DFT results

MnCsAs (space group P4/nmm, no. 129), 300 K; r2SCAN+rVV10; 50% thermal conductivity accumulation frequency: 43 cm-1; 90% thermal conductivity accumulation frequency: 109 cm-1